{"formula": "SnP", "sg": "I4mm", "case": "(110) surface, 10.8 Å film", "xc": "PBEsol", "remark": "doubtful", "density of states within about 0.2 eV of the Fermi level [states/eV per atom]": 0.495}
{"formula": "ZrN (zirconium mononitride)", "sg": "P63/mmc, no. 194", "xc": "PBEsol", "density of states within about 0.2 eV of the Fermi level [states/eV per atom]": 0.370}
{"formula": "Ti2PdZn(110) surface", "sg": "P4/mmm, no. 123", "case": "4.5-Å-thick slab", "xc": "rev-vdW-DF2", "density of states within about 0.2 eV of the Fermi level [states/eV per atom]": 1.666}
{"formula": "Tl3Pb(0001) surface", "sg": "P63/mmc, no. 194", "case": "11.2-Å-thick slab", "xc": "LDA", "remark": "doubtful", "density of states within about 0.2 eV of the Fermi level [states/eV per atom]": 0.489}
{"formula": "cubic cobalt diselenide(001) surface", "sg": "Pa-3, no. 205", "case": "8.8-Å-thick slab", "xc": "r2SCAN", "density of states within about 0.2 eV of the Fermi level [states/eV per atom]": 0.271, "spin polarisation near the Fermi level [%]": 99.96, "largest spin moment on one atom [μB]": 1.123}
{"formula": "fcc cobalt metal(111) surface", "case": "16.0-Å-thick slab", "xc": "PBE", "density of states within about 0.2 eV of the Fermi level [states/eV per atom]": 1.001, "spin polarisation near the Fermi level [%]": -69.49, "largest spin moment on one atom [μB]": 1.767}
{"formula": "CSi7", "sg": "Cm", "case": "(010) surface, 7.3 Å film", "xc": "r2SCAN", "density of states within about 0.2 eV of the Fermi level [states/eV per atom]": 0.161}
{"formula": "AgAl", "sg": "P-6m2", "case": "(11-20) surface, 8.8 Å film", "xc": "PBEsol", "remark": "doubtful", "density of states within about 0.2 eV of the Fermi level [states/eV per atom]": 0.417}
{"formula": "MgHg2", "case": "(001) film, about 14 Å thick (on the ordered crystal's own axes), with Cd for the outermost Hg", "xc": "vdW-DF-C09", "density of states within about 0.2 eV of the Fermi level [states/eV per atom]": 0.364}
{"formula": "CoSi2 (cobalt disilicide)", "case": "(111) surface slab, ~9 Å thick, outermost Si replaced by Ta", "xc": "r2SCAN", "density of states within about 0.2 eV of the Fermi level [states/eV per atom]": 0.432}
{"formula": "VWMoSi6(100) surface", "sg": "Fmm2, no. 42", "case": "9.0-Å-thick slab", "xc": "PBEsol", "density of states within about 0.2 eV of the Fermi level [states/eV per atom]": 0.701}
{"formula": "HfTa2C3(001) surface", "sg": "Immm, no. 71", "case": "19.2-Å-thick slab", "xc": "PBEsol", "density of states within about 0.2 eV of the Fermi level [states/eV per atom]": 0.284}
{"formula": "FeCoPd2(110) surface", "sg": "Pmmm, no. 47", "case": "8.8-Å-thick slab", "xc": "PBE", "density of states within about 0.2 eV of the Fermi level [states/eV per atom]": 0.940, "spin polarisation near the Fermi level [%]": -72.06, "largest spin moment on one atom [μB]": 3.086}
{"formula": "MoReS4", "sg": "Cm", "case": "sheet, 2 layers", "xc": "LDA", "density of states within about 0.2 eV of the Fermi level [states/eV per atom]": 0.433}
{"formula": "Nb (niobium metal)", "sg": "Im-3m, no. 229", "case": "(001)-oriented surface, 9.9-Å-thick slab", "xc": "PBEsol", "density of states within about 0.2 eV of the Fermi level [states/eV per atom]": 1.034}
{"formula": "CoWP(010) surface", "sg": "Pnma, no. 62", "case": "5.6-Å-thick slab", "xc": "LDA", "density of states within about 0.2 eV of the Fermi level [states/eV per atom]": 0.961}
{"formula": "EuSrO2", "sg": "P4/mmm, no. 123", "xc": "PBE", "remark": "doubtful", "density of states within about 0.2 eV of the Fermi level [states/eV per atom]": 0.414, "spin polarisation near the Fermi level [%]": 87.82}
{"formula": "CaAg(100) surface", "sg": "Cmcm, no. 63", "case": "6.1-Å-thick slab", "xc": "LDA", "density of states within about 0.2 eV of the Fermi level [states/eV per atom]": 0.473}
{"formula": "TiMo5(101) surface", "sg": "P4/mmm, no. 123", "case": "9.0-Å-thick slab", "xc": "PBE", "density of states within about 0.2 eV of the Fermi level [states/eV per atom]": 0.942}
{"formula": "NiW", "case": "(110) surface slab, thickness ≈ 9 Å", "xc": "r2SCAN", "density of states within about 0.2 eV of the Fermi level [states/eV per atom]": 0.814}
{"formula": "Cu3Al(001) surface", "sg": "Pmmn, no. 59", "case": "13.7-Å-thick slab", "xc": "LDA", "density of states within about 0.2 eV of the Fermi level [states/eV per atom]": 0.301}
{"formula": "Pt2Ni3", "sg": "C2/m", "xc": "PBEsol", "density of states within about 0.2 eV of the Fermi level [states/eV per atom]": 1.549, "spin polarisation near the Fermi level [%]": -71.00, "largest spin moment on one atom [μB]": 0.764}
{"formula": "CaCoNiAs2(100) surface", "sg": "I-4m2, no. 119", "case": "4.0-Å-thick slab", "xc": "WC", "density of states within about 0.2 eV of the Fermi level [states/eV per atom]": 0.631}
{"formula": "ZrVC2", "sg": "R-3m, no. 166", "xc": "PBE", "density of states within about 0.2 eV of the Fermi level [states/eV per atom]": 0.430, "mean Fermi velocity [10⁵ m/s]": 4.129}